Calculated properties

Within revPBE, CoNiO2 (R-3m) is found to have a density of states N(E) averaged over approximately EF ± 0.2 eV of 0.652 states/eV per atom, an avg. Fermi velocity vF of 1.286 10⁵ m/s, a spin polarization near the Fermi level of -99.97 % and a maximum atom-resolved spin moment of 2.388 μB. Li2MnV3O8 (R-3m) (under an applied pressure of 2 GPa) was studied in LAK, where its density of states N(E) averaged over approximately EF ± 0.4 eV equals 0.288 states/eV per atom, its spin polarization near the Fermi level equals 98.35 % and its maximum atom-resolved spin moment equals 3.435 μB.